First-principles data

Q: What does PW6B95-D3(BJ)//ωB97X-D3(BJ) give for the complex of Rh(CH₃)₂F₄ with Al(CH₃)₂F formed when Rh(CH₃)F₅ and Al(CH₃)₃ exchange ligands in the gas phase (S = 3/2) (remark: not checked against measurements; a species has a lower, rearranged form; a species is a high-lying quartet, not what would really form)?
A: The ΔH_298 with respect to the isolated reactants is -576.6 kJ mol⁻¹.